Simulation summary

mBJ run on Cd₃SSe₂ in No. 6 finished: electron effective mass = 0.20 m_e
SCAN+rVV10 run on Al₅As₂N₂P in No. 160, R3m-ordered, unlike-pair fraction 30% (remark: doubtful: it includes the strain energy of another functional's geometry) finished: energy relative to the R3m order with 20% unlike pairs = -0.268 meV/atom
HSE06 run on WMoO6, sheet (remark: doubtful) finished: ionization potential = 9.97 eV
LDA run on TlGeSbBr6 in P312 (remark: doubtful: it includes the strain energy of another functional's geometry) finished: formation energy = -0.86 eV/atom
r²SCAN run on AlHfTa in No. 194, lattice parameters set to HfZrAl values finished: mean distance to the nearest neighbour = 2.856 Å, mean distance from the Ta site to its 14 nearest neighbours = 3.140 Å
HISS run on N₂O₅Zr₄ in No. 108 finished: calculated band gap = 4.28 eV
r²SCAN run on CsAgGeF6 in P312 finished: elastic constant C11 = 42.16 GPa, elastic constant C12 = 38.46 GPa, elastic constant C13 = 16.84 GPa, elastic constant C33 = 24.72 GPa, elastic constant C44 = 11.15 GPa
GGA-PBEsol run on Ce3Pt4Ge2Si2 in Immm, at 3 GPa finished: magnetic moment = 0.03 μB/atom
N12-SX run on S₄Se₂TiZr₂ in No. 156, under uniaxial strain of +1% in the [112̄0] direction finished: calculated smallest direct gap = 0.751 eV
r2SCAN+rVV10 run on HfPt₂Se₈Sn in No. 10, -1.5% (001) biaxial strain finished: energy relative to the unstrained cell = 4.908 meV/atom, mean in-plane stress, positive in tension = -2.186 GPa
BEEF-vdW run on UHg2 in P6/mmm (remark: without LO-TO splitting) finished: highest zone-center phonon = 106 cm-1
r²SCAN run on Al₄MgSr in No. 191 finished: formation energy = -0.16 eV/atom
GGA-PBEsol run on HfMgTi₃Zr₃ in No. 156 finished: density of states within about 0.4 eV of the Fermi level = 1.174 states/eV per atom
rVV10 run on F₃₀O₆S₇ in No. 148 (remark: without LO-TO splitting) finished: highest zone-center phonon = 883 cm-1
SevenNet-l3i5 (machine-learned potential) run on AgNb₂ in No. 129 finished: elastic constant C44 = 49.00 GPa, Poisson's ratio (Hill average) = 0.378
r²SCAN run on Al₅As₃InP₃ in No. 156, under uniaxial strain of -1.5% in the [112̄0] direction finished: hole mass (harmonic mean over directions) = 0.320 m_e, energy relative to the unstrained cell = 1.930 meV/atom, uniaxial stress, positive in tension = -1.837 GPa
r²SCAN run on O₄VW in No. 109, +3% strain along [100], no Poisson relaxation finished: mean distance to the nearest neighbour = 1.949 Å, shortest distance from V to its first shell of neighbours = 1.881 Å, longest distance from V to its first shell of neighbours = 2.200 Å
LDA run on CsNa₂SbSe₄ in No. 121 finished: formation energy = -0.76 eV/atom
MACE-MPA-0 (machine-learned potential) run on Sc3Zr2Co2 in C2/m finished: bulk modulus = 80 GPa
HSE06 run on LiLa2FeO6 in R-3, +0.75% uniaxial strain along [0001] (remark: not the ground state) finished: electron effective mass = 1.59 m_e
rev-vdW-DF2 run on NbPtS₆Sn in No. 156 finished: volume = 20.3 Å³/atom
GFN1-xTB (tight binding) run on Ir₇Sn in No. 225, under uniaxial strain of +0.8% in the [110] direction finished: volume = 14.9 Å³/atom
r2SCAN+D3(BJ) run on C7H11NO5 in P-1, -2% uniaxial strain along [010] (remark: doubtful) finished: hole mass (harmonic mean over directions) = 5.800 m_e
LDA (VWN) run on LuSeCl in Pmmn finished: electron effective mass = 0.52 m_e
GGA-PBEsol run on Co₂FePd₃ in No. 25, under uniaxial strain of -1.5% in the [001] direction finished: calculated band gap = 0.00 eV
GGA-PBEsol run on pyrochlore scandium disilicate in No. 227, sheared by +4.5% between the [001] and [110] axes finished: electron effective mass = 2.48 m_e
r2SCAN+D3(BJ) run on In3Ga3AsP5 in Pm finished: volume = 24.2 Å³/atom
PET-OMat-S (machine-learned potential) run on Cr3Al2B2 in Cmmm (remark: not the ground state) finished: volume = 10.7 Å³/atom
SCAN+rVV10 run on Al₃CoGaRuSc₃ in No. 174 finished: density of states within about 0.4 eV of the Fermi level = 0.529 states/eV per atom
r²SCAN run on NiAs-type aluminum arsenide, -1% (0001) biaxial strain finished: density of states within about 0.2 eV of the Fermi level = 0.177 states/eV per atom, mean Fermi velocity = 6.559 10⁵ m/s, energy relative to the unstrained cell = 1.862 meV/atom, mean in-plane stress, positive in tension = -1.549 GPa
rev-vdW-DF2 run on AsSb in No. 11 finished: formation energy = 0.10 eV/atom
optB88-vdW run on VMo3S7Se in Cm, -3% uniaxial strain along [001], other dimensions held finished: density of states within about 0.4 eV of the Fermi level = 0.326 states/eV per atom